DFT results

Q: What does RPBE give for diffusion of the pair of substitutional Cu and a vacancy on Ni sites along the Σ7 (321)[-111] symmetric tilt grain boundary in CsCl-type NiAl (remark: not checked against measurements)?
A: The energy change on moving the defect from bulk NiAl to the boundary (negative if energetically favourable) is -0.31 eV.

Task: estimate the GGA-PBEsol result for diffusion of the interstitial O along the coincidence interface of NiAl(110) with Ru(0001) (domain matching at 8:15 surface unit cells, 30° twist, Ru carrying strains of -0.2% and -2.2%) (remark: the same calculation in r2SCAN missed its lab check; an idealized interface).
Answer: energy change on moving the defect from bulk NiAl to the boundary (negative if energetically favourable) -0.68 eV